Simulation summary

Task: estimate the HSE06 result for the carbon-zirconium pair (C_Al–Zr_Al) in sapphire (Al2O3) (charge -1, spin 1/2, about C1 symmetry, nucleus: O with 3 Al at 1.77 to 1.88 Å, 2.45 Å from the atom with the most spin) (remark: this charge is never the stable one).
Answer: net p spin on the atom (in its PAW sphere) 0.022 electrons

Q: What does ωB97M-V//ωB97X-D3(BJ) give for the vapor-phase ligand metathesis of HfI4 with SiH(CH3)3 giving HfHI3 and SiI(CH3)3?
A: The Eckart tunneling factor at the highest transition state (100 °C) is 1, the Eckart tunneling factor at the highest transition state (200 °C) is 1, the Eckart tunneling factor at the highest transition state (300 °C) is 1 and the Eckart tunneling factor at the highest transition state (400 °C) is 1.

Task: estimate the HSE06-D3(BJ)//r²SCAN+rVV10 with a ωB97M-V cluster correction result for the etch step (*Si)2(*SiBr)SiBr + H2O(g) → (*Si)2(*SiBr)Si(OH) + HBr(g) (H2O replacing Br) on Br/Si(100)-(2×1) with Br-Si-Si-Br dimers (A_cell = 1.18 nm²) (remark: r2SCAN+rVV10 missed its lab check on barriers; a higher saddle may lie on the way; the saddle covers only a later part of the step; the saddle may be that of another motion).
Answer: activation barrier (from the adsorbed state) 0.88 eV, transition-state energy (relative to the separated reactants) 0.60 eV and overall barrier (largest rise from any state to a later one, desorption included) 0.88 eV

Task: estimate the rev-vdW-DF2 result for atomic H adsorbed on Al-terminated RuAl(100) precovered with 20.5 H per nm² (1.07 nm² cell).
Answer: shortest bond from adsorbate H to surface Al 1.58 Å

Q: What does optB86b-vdW on r²SCAN geometries give for vacancy-mediated migration of indium in Ni2Si [Pnma] (at a Ni lattice site with a paired Ni vacancy, cell axes ordered b < a < c, rich limits bounded by the pure elements or by spontaneously forming vacancies, no competing compounds included) (remark: the same calculation in r2SCAN missed its lab check; diffusion in real samples may be far faster)?
A: The activation energy of diffusion with equilibrium vacancies (Ni-rich) is 2.14 eV and the activation energy of diffusion with equilibrium vacancies (Si-rich) is 1.33 eV.

Task: estimate the RPBE result for diffusion of the pair of substitutional Sn and a vacancy on Si sites in bulk C11b WSi2 (remark: not checked against measurements).
Answer: migration barrier 0.87 eV

Q: What does r²SCAN+rVV10//rev-vdW-DF2 give for the reaction CH2NH2* → CH2* + NH2* on Si/Ti-terminated Ti5Si3(0001) (remark: the same calculation in rev-vdW-DF2 missed its lab check; run without spin, with rev-vdW-DF2's change with spin added; the program warned about an electronic state)?
A: The activation barrier from the adsorbed reactant is 0.75 eV.

Q: What does LDA give for polar o-HfO2 co-doped on the cation sublattice with Ba (3.12%) and W (3.12%) (all stresses relaxed to zero, one SQS model Hf30BaWO64, homogeneous (not domain-wall) switching with polar and spacer layers swapped) (remark: not checked against measurements)?
A: The energy of the reversed state relative to the start, with the dopants left in place is -0.2 meV per formula unit and the spontaneous polarization (half the charge switched along c) is 56.0 μC/cm².

Task: estimate the HSE06 ΔSCF result for an O atom (bonded to 1 C at 1.13 Å; bonded to the added C; 2.1 Å into the amorphous SiO2 from the interface) at interstitial C (charge 0; 1.0 Å into the amorphous SiO2 from the interface) in a stack of SiO2 on 4H-SiC(1-100) (remark: atoms' shifts narrowly missed their lab check; one small model of the interface; includes a wider rearrangement of the stack; atoms move off their sites).
Answer: core-level O 1s binding-energy shift (relative to the mean line inside the amorphous SiO2 without the defect) 2.19 eV

Task: estimate the optB88-vdW on rev-vdW-DF2 geometries result for an ordered monolayer of the sulfonic acid C6H6O3S (R-SO3H → RSO3* + H*, R = phenyl, H* on a surface anion) on bare tetragonal SrTiO3(001), SrO-ended (remark: not checked against measurements; a small difference, which magnifies errors).
Answer: reaction energy per added molecule (on going from 2.20 to 3.30 per nm², negative if favourable) -3.3 eV

Task: estimate the ωB97M-V/SMD//B3LYP-D4 result for the Sn-N bond-breaking reaction in wet etching of an oxidized tin nitride surface (modeled as the cluster SnF3-NHSn(OH)3) by aqueous HF2⁻ (with 3 extra explicit water molecules and 1 M etchant, route where the new group first attaches to the metal) (remark: this method missed its lab check; the change with temperature is unreliable; the metal has fewer neighbors than in many solids, so may react far more easily than its film; the metal may hold too few waters; ωB97M-V's barriers on metals are below measured ones; forms with a further bridge, which can be much lower, were left out).
Answer: Gibbs energy barrier at 80 °C (largest rise from the reactants or any minimum reached first) 109.5 kJ/mol and log10 of the Eyring rate per bond in s⁻¹ (80 °C, 1 mol/L of etchant) -3.3

Task: estimate the r²SCAN-D4//rev-vdW-DF2 result for solid C3H12BN (SMILES [BH3-][NH2+]CCC) (molecular crystal, space group P21/c, 4 formula units per primitive cell) (remark: the same calculation in rev-vdW-DF2 missed its lab check on differences between like compounds).
Answer: static sublimation energy (no vibrations) 92.3 kJ/mol, sublimation enthalpy at 298 K 87.6 kJ/mol and D4 dispersion part of the static sublimation energy 26.5 kJ/mol

Q: What does PBEsol on HSE06 geometries give for Hg on Ga's site in β-Ga2O3 [C2/m] (charge 0, spin 1/2, on the Ga site with 6 O at a mean 2.00 Å, about C1 symmetry, nucleus: Ga with 4 O at 1.83 to 1.85 Å, 3.32 Å from the atom with the most spin)?
A: The quadrupole coupling eQVzz/h of ⁶⁹Ga is 14.0 MHz and the net spin on the atom (in its Voronoi cell) is 0.001 electrons.

Task: estimate the B3LYP-D4/C-PCM with 12 explicit outer waters result for [Ru(C6H5O7)(OH)(H2O)2]⁰(aq) (octahedral, triplet, ligand bound by 1 alcohol O and 2 carboxyl O, protonated at carboxyl O; ligand, in any protonation state: citrate).
Answer: mean bond length from Ru to the ligand's alcohol O 1.921 Å, mean bond length from Ru to the ligand's carboxyl O 1.992 Å, mean bond length from Ru to hydroxide 1.948 Å, mean bond length from Ru to water 2.062 Å, number of hydrogen bonds donated to the outer waters 5 and number of hydrogen bonds accepted from the outer waters 6

Task: estimate the r²SCAN+rVV10 result for a shorted capacitor of wurtzite Al0.86Sc0.14N (0001) between N-ended TaN(111) electrodes (8 cation planes thick, ordered alloy with zigzag chains of the rarer cation, rock-salt TaN strained to fit the film, abrupt single-domain model, planes counted from the interface that the polarization points away from) (remark: not checked against measurements; an electrode reconstructed).
Answer: mean cation Bader charge in cation plane 7 2.32 e and mean cation Bader charge in cation plane 8 2.32 e

Task: estimate the r²SCAN on r²SCAN+rVV10 geometries result for a free-standing (101) film of 6 cation layers cut from tetragonal (P42/nmc) Hf0.5Zr0.5O2 (indexed on a 3.6 × 3.6 × 5.2 Å cell, Hf and Zr in alternate planes, bare, doped with 2 Sm for Hf and 1 O vacancy per 45 Å² cell, dopants in the outermost cation layer) (remark: the same calculation in r2SCAN+rVV10 missed its lab check; the doped film is only metastable; the doped film is only metastable with the dopants in the middle; includes a rearrangement of a face with the dopants in the middle).
Answer: segregation energy from the film's middle (negative if favorable) -0.839 eV per Sm

Q: What does PBEsol on r²SCAN geometries give for the recoil ejection of ZnF from the surface of fluorinated wurtzite ZnO(0001), with 5.6 bridging F per nm² (kick along the outward normal to the group ZnF as a whole with ligands that it shared with its neighbours, which has 3 Zn-O, 1 Zn-F and 2 F-Zn bonds to the surface and whose Zn lies 1.10 Å below the highest atom, 1.08 nm² cell at 0 K) (remark: not checked against measurements)?
A: The frozen-atom removal energy (to take neutral ZnF far away with every atom frozen) is 8.00 eV.

Task: estimate the ωB97M-V//ωB97X-D3(BJ) result for the reactant complex of the gas-phase protolysis Ru(MeCp)2 + HCOOH → Ru(HCOO)(MeCp) + MeCpH (singlet; MeCpH: 1-methylcyclopentadiene) (remark: not checked against measurements).
Answer: enthalpy at 298 K relative to the separated reactants -31.4 kJ/mol

Q: What does HSE06 give for interstitial hydrogen near the interface between Si4O5N2 and Si(001) (1.3 Å into Si, measured from interface 1, 1 N bonds (q = +1), 1 Si bonds (q = -1)) (remark: one site in one model; one charge is only metastable; its rebonding leaves an atom further out short of a bond; its depth differs with its charge; this method missed its lab check; includes rebonding)?
A: The vertical level above valence band of Si (charge 0 to +1) is -0.07 eV, the relaxation energy after the vertical transition (charge 0 to +1) is 1.58 eV and the mass-weighted displacement ΔQ between the charge states (+1/0) is 7.2 amu^½ Å.

Task: estimate the RPBE//rev-vdW-DF2 result for Rh(100): cyclo[CH2CH2CH2CH2CH2CH2CHCH]* → cyclo[CH2CH2CH2CHCH2CH2CHCH]* + H*.
Answer: activation barrier from the adsorbed reactant 1.32 eV and energy of the transition state relative to the gas-phase reactant 0.96 eV

Task: estimate the rev-vdW-DF2 result for dissociation of adsorbed Al(CH3)2Cl into Al(CH3)2* and Cl* on Al-terminated Ni2Al3(10-11).
Answer: Al-Cl distance in the transition state (breaking bond) 3.00 Å, magnitude of the transition state's imaginary frequency (rigid slab) 97 cm-1, net Bader charge on the adsorbate in the transition state -1.35 e and zero-point correction to the forward barrier -0.01 eV

Q: What does B3LYP-D4/C-PCM give for the second transition state in the aqueous cleavage of the Si-N bond of Si(NH2)(OH)2-N(SiH3)2 (a cluster model of silicon nitride) by OH⁻ with N(CH3)4⁺ (3 further explicit waters, etchant at 1 mol/L, its parts already together, associative path; at this point: H transfer)?
A: The Si-N distance (bond to the leaving group) is 1.783 Å and the magnitude of the imaginary frequency is 1008 cm-1.

Q: What does r²SCAN+rVV10 give for Ru(C5H5)2 adsorbed on the clean Ag(111) surface (associative (non-dissociative) adsorption at 0.87 nm⁻²) (remark: this method missed its lab check)?
A: The adsorption energy (negative if bound) is -0.75 eV.

Task: estimate the PBEsol (partly with r²SCAN force constants) + T-matrix and Boltzmann transport result for a substitutional gallium impurity at the tin site in rutile O2Sn (direction-averaged, q = +1, n_def = 1e20 cm⁻³, carrier-phonon scattering not included) (remark: the same calculation in r2SCAN missed its lab check on dopants that give free carriers).
Answer: lattice thermal conductivity at 300 K (with only the defect's mass change) 36.0 W/(m K)

Task: estimate the HSE06 on r²SCAN geometries result for an H atom (of a hydroxyl; nearest O at 0.992 and 1.80 Å; its O has In at 2.09 Å (which has 5 O), In at 2.14 Å (6 O), In at 2.55 Å (6 O)) at interstitial H (charge +1; as a hydroxyl; nearest metals In at 2.5 Å, In at 2.5 Å, In at 2.8 Å, In at 3.0 Å and In at 3.1 Å) in amorphous In-Ga-O with In:Ga = 2:1 (remark: such values missed their lab check, which had only other elements; a learned potential made the glass).
Answer: quadrupole coupling C_Q of ²H 0.217 MHz and field-gradient asymmetry η 0.08

Task: estimate the r²SCAN result for molybdenum interstitial in amorphous Ta3N5 (defect charge +5, energetically preferred site of each cell, arithmetic mean over cells) (remark: this method missed its lab check; a learned potential made the glass).
Answer: distance from Mo to its nearest atom 1.84 Å

Q: What does r²SCAN+rVV10 give for an isolated Ni adatom at the B-type step (triangular microfacet) on Hf(0001) (remark: this method missed its lab check on barriers; the program warned about an electronic state; the slab's magnetism may be an artefact)?
A: The hopping barrier on the upper terrace is 0.174 eV, the Ehrlich-Schwoebel barrier by a hop (descent saddle less terrace saddle) is 1.120 eV and the Ehrlich-Schwoebel barrier by exchange (descent saddle less terrace saddle) is 0.286 eV.

Task: estimate the r²SCAN with a full core hole result for an O atom (neighbours Zn at 1.99 Å (which has 4 O), Zn at 2.03 Å (4 O), Zn at 2.05 Å (4 O), In at 2.11 Å (5 O)) in amorphous In-Ga-Zn oxide (In:Ga:Zn = 1:3:2) (defect-free, quenched sample 5, 1 eV broadening, energy scale calibrated to ZnO's measured peak) (remark: not checked against measurements; a learned potential made the glass).
Answer: peak cross-section of the O K-edge absorption (1st of 3 peaks) 0.92 Mb, peak cross-section of the O K-edge absorption (2nd of 3 peaks) 0.93 Mb and peak cross-section of the O K-edge absorption (3rd of 3 peaks) 0.42 Mb

Q: What does r²SCAN ΔSCF on r²SCAN+rVV10 geometries give for a surface Al atom (bonded to 3 N, and to Cl of the adsorbate; level with the adsorbate-free surface's top heavy atom; Al-N 1.84 to 1.95 Å, Al-adsorbate Cl 2.20 Å; one of 2 alike) beside intact adsorbed TaCl5 on pristine AlN (10-10) facet (surface concentration Γ = 1.08 nm⁻²) (remark: its lab check passed, but had no case like this; partly dissociated, with a bond stretched by over 18%; its calibration, in a metal, may not carry over; at best metastable, as a reacted form is lower)?
A: The core-level Al 2p3/2 binding energy (from the vacuum level of the adsorbate-free surface, calibrated to one measured line) is 78.69 eV.

Q: What does r²SCAN give for a hydroxyl's O at interstitial H (charge -1; with two electrons trapped on metals) in amorphous Ga-Zn-O with Ga:Zn = 5:1 (remark: such values missed their lab check; a learned potential made the glass; some sites may ionize in a larger cell; some sites aren't minima in HSE06; most sites include a lasting rearrangement of the glass)?
A: The size of the quadrupole coupling C_Q of ¹⁷O (mean over the 7 sites where it's bonded to 1 Ga and 1 Zn) is 7.07 MHz.

Task: estimate the r²SCAN+rVV10 result for polar o-ZrO2 co-doped on the cation sublattice with Mg (6.25%) and Nb (12.5%) (fully relaxed, one Zr26Nb4Mg2O64 special quasirandom structure (SQS), single-domain, x_1 along the long axis and x_3 along P, with P referenced to fluorite) (remark: not checked against measurements).
Answer: elastic constant C44 80 GPa, elastic constant C55 78 GPa and elastic constant C66 115 GPa

Q: What does r²SCAN+rVV10 give for an MFM capacitor at V = 0 (film: Pca21 ZrO2 (001), both electrodes: TiN (111) with Ti termination) (8 cation planes thick, rock-salt TiN strained to fit the film, abrupt single-domain model, polarization counted from cubic fluorite, with 1/2 O removed and 1/2 F added for each outermost cation at its top interface, polarized away from the top interface, planes counted from the interface that the polarization points away from) (remark: not checked against measurements)?
A: The mean cation Bader charge in cation plane 1 is 2.13 e, the mean cation Bader charge in cation plane 2 is 2.67 e, the mean cation Bader charge in cation plane 3 is 2.68 e, the mean cation Bader charge in cation plane 4 is 2.68 e, the mean cation Bader charge in cation plane 5 is 2.68 e and the mean cation Bader charge in cation plane 6 is 2.67 e.